DFT results

[ωB97X-D3(BJ)] gaseous OsCl⁻, quintet, anion of: osmium monochloride: Hirshfeld partial charge on osmium = -0.56 e, Hirshfeld partial charge on chlorine = -0.44 e, Hirshfeld spin population ρ_spin(Os) = 3.78, Hirshfeld spin population ρ_spin(Cl) = 0.22
[ωB97X-D3(BJ)] gaseous OsMe2, name: dimethylosmium: Hirshfeld partial charge on osmium = 0.16 e, Hirshfeld charge q(CH3) of each methyl ligand = -0.08 e, Hirshfeld spin population ρ_spin(Os) = 1.91, Hirshfeld spin population on each methyl ligand = 0.05
[ωB97X-D3(BJ)] gaseous OsOF3⁺, triplet, cation of: trifluorooxoosmium: Hirshfeld partial charge on osmium = 1.17 e, Hirshfeld partial charge on oxygen = -0.03 e, Hirshfeld (stockholder) charge of each F atom = -0.05 e, Hirshfeld spin population ρ_spin(Os) = 1.32, Hirshfeld spin population ρ_spin(O) = 0.19, Hirshfeld spin population on each F atom = 0.18
[ωB97X-D3(BJ)] gaseous OsI4, name: osmium tetraiodide: Hirshfeld partial charge on osmium = 0.09 e, Hirshfeld (stockholder) charge of each I atom = -0.02 e
[ωB97X-D3(BJ)] gaseous OsO⁺, sextet, cation of: osmium monoxide (remark: a ground state's spin is unsure): Hirshfeld partial charge on osmium = 1.11 e, Hirshfeld partial charge on oxygen = -0.11 e, Hirshfeld spin population ρ_spin(Os) = 4.10, Hirshfeld spin population ρ_spin(O) = 0.90
[ωB97X-D3(BJ)] gaseous Os(OH)4⁺, doublet, cation of: tetrahydroxoosmium: Hirshfeld partial charge on osmium = 0.88 e, least positive Hirshfeld partial charge on a hydroxide ligand = 0.00 e, highest charge on one hydroxyl ligand from Hirshfeld population analysis = 0.05 e, Hirshfeld spin population ρ_spin(Os) = 0.66, lowest Hirshfeld spin population among the hydroxide ligands = -0.01, maximum Hirshfeld spin population on a single hydroxo ligand = 0.22
[ωB97X-D3(BJ)] gaseous OsO2F, name: fluorodioxoosmium: Hirshfeld partial charge on osmium = 0.65 e, Hirshfeld (stockholder) charge of each O atom = -0.23 e, Hirshfeld partial charge on fluorine = -0.19 e, Hirshfeld spin population ρ_spin(Os) = 0.70, Hirshfeld spin population on each O atom = 0.10, Hirshfeld spin population ρ_spin(F) = 0.10
[ωB97X-D3(BJ)] gaseous OsMe4, name: tetramethylosmium: Hirshfeld partial charge on osmium = 0.37 e, Hirshfeld charge q(CH3) of each methyl ligand = -0.09 e
[ωB97X-D3(BJ)] gaseous OsO2F⁻, singlet, anion of: fluorodioxoosmium: Hirshfeld partial charge on osmium = 0.17 e, Hirshfeld (stockholder) charge of each O atom = -0.41 e, Hirshfeld partial charge on fluorine = -0.34 e